Simulation summary

compound & space group & theory & result \\
\hline
Pt$_{2}$RhSb & No. 65 & DFT (r2SCAN) & interband ε2 (0.5 eV) 37; interband ε2 (0.75 eV) 26; interband ε2 (1 eV) 25; interband ε2 (1.25 eV) 29; interband ε2 (1.5 eV) 32; interband ε2 (2 eV) 36 \\
AgBi$_{2}$SbO$_{6}$ & No. 146 & DFT (r2SCAN) & nearest neighbours (Sb–O) 1.97 Å; nearest neighbours (Ag–O) 2.26 Å; nearest neighbours (Bi–O) 2.27 Å \\